{"formula": "anatase (titanium dioxide)", "case": "H–N defect pair (H_i–N_O), charge +1, spin 1/2, about Cs symmetry, nucleus: N with 1 H at 1.03 Å and 3 Ti at 2.07 to 2.47 Å, part of the defect and with the most spin", "xc": "PBEsol on HSE06 geometries", "remark": "this charge is never the stable one", "isotropic ¹⁴N hyperfine coupling a [MHz]": 17.3, "axial ¹⁴N hyperfine coupling b (A∥ = a + 2b) [MHz]": 33.1, "quadrupole coupling eQVzz/h of ¹⁴N [MHz]": 4.49, "net spin on the atom (in its Voronoi cell) [electrons]": 0.672}
{"formula": "one phosphorus atom incorporated on the scandium sublattice of Al3Sc at 4.9 Å below the Al/Sc-terminated (111) face", "case": "P relaxes off the site", "xc": "r2SCAN+rVV10 on rescaled rev-vdW-DF2 geometries", "remark": "the same calculation in rev-vdW-DF2 missed its lab check on pure metals", "substitution energy (P taken from gaseous PH3 minus 3/2 H2, Sc returned to solid Sc) [eV]": 2.90}
{"formula": "reaction of adsorbed NH3 with adsorbed I to form adsorbed NH2 and HI on the Si-terminated (210) surface of TiSi (lattice constants b < c < a)", "xc": "RPBE//rev-vdW-DF2", "remark": "a lower minimum lies just before the saddle", "activation barrier from the separately adsorbed reactants [eV]": 1.65}
{"formula": "wurtzite Al0.67Sc0.33N with La on 8.33% of the cation sites", "case": "(0001) film at +1% biaxial strain, one quasi-random Al28Sc16La4N48 cell", "xc": "PBEsol", "remark": "not checked against measurements", "longitudinal sound speed along c at open circuit [km/s]": 7.78}
{"formula": "the gas-phase reaction Ge(iBu)Cl3 → GeCl3 + iBu", "xc": "ωB97M-V//PBE0-D3(BJ)", "bond dissociation enthalpy at 298 K [kJ/mol]": 321.2, "Gibbs energy of reaction at 298 K and 1 bar [kJ/mol]": 263, "Gibbs energy of reaction at 500 K and 1 bar [kJ/mol]": 222, "Gibbs energy of reaction at 700 K and 1 bar [kJ/mol]": 180}
{"formula": "fully strained (unrelaxed in-plane) epitaxial Os layer on Cu(100)", "xc": "r2SCAN+rVV10", "remark": "this method missed its lab check on wetting", "energy per atom to add monolayer 1 from the unstrained bulk metal (negative if it wets) [eV]": 1.43, "energy per atom to add monolayer 2 from the unstrained bulk metal [eV]": 0.83, "energy per atom to add monolayer 3 from the unstrained bulk metal [eV]": 0.59, "change in surface energy from the first monolayer, against the bulk metal [J/m²]": 3.63, "binding energy per atom of the first monolayer against free atoms (positive if bound) [eV]": 7.13, "energy per atom to bury the first monolayer under the substrate's top layer [eV]": -0.28}
{"formula": "H-terminated Ge(100)-(2×1) (one H per dimer atom)", "case": "etch step (*Ge)2(*GeH)GeH + H2O(g) + NH3(g) → (*Ge)2(*GeH)Ge(OH) + H2(g) + NH3(g) (H2O replacing H, with NH3 as the proton's relay), 1.28 nm² cell", "xc": "transition-state theory on r2SCAN+rVV10", "remark": "this method missed its lab check on barriers", "log10 of the rate constant of crossing the barrier in s⁻¹ (from the adsorbed state, 25 °C)": -11.4, "log10 of the rate constant of crossing the barrier in s⁻¹ (from the adsorbed state, 250 °C)": -2.1, "log10 of the rate constant of crossing the barrier in s⁻¹ (from the adsorbed state, 600 °C)": 2.8}
{"formula": "CH3CHCH2* → CH2CHCH2* + H* on Ir(211)", "xc": "optB88-vdW//rev-vdW-DF2", "remark": "not checked against measurements", "reaction energy (each species adsorbed separately) [eV]": -0.72}
{"formula": "Ge dangling bond (backed by three Ge) with added H near the interface of GeO2 on Ge(001) (model 2)", "case": "2.3 Å into the Ge from interface 1", "xc": "HISS", "remark": "one site in one model; shallow levels aren't counted; a lower structure may be missing", "stable charge across the gap of Ge [e]": 0.00}
{"formula": "aqueous [Ga(C2H3N3)2(H2O)4]³⁺ ion", "case": "octahedral, singlet, ligand bound by 2 ring N, protonated at ring N ×2; ligand, in any protonation state: 1,2,4-triazole", "xc": "ωB97M-V/SMD//B3LYP-D4 with 12 explicit outer waters", "remark": "a structure keeps a stray imaginary mode", "total intrinsic atomic orbital charge on the outer waters [e]": 0.68}
{"formula": "gas-phase dissociative electron attachment e⁻ + ZrCp2Me2 → ZrCp2Me⁻ + CH3", "xc": "ωB97M-V//ωB97X-D3(BJ)", "remark": "not checked against measurements; a ground state's spin is unsure", "thermochemical threshold energy at 0 K [eV]": 2.46}
{"formula": "H-covered Si(001)-2×1", "case": "reaction GaCH3(g) + H* → GaH(CH3)* (insertion in a surface bond) at a surface Ge atom next to Si, 2.36 nm² cell", "xc": "r2SCAN+rVV10", "length of the new Ga-Ge bond in the product [Å]": 2.40, "length of the new Ga-H bond in the product [Å]": 1.56}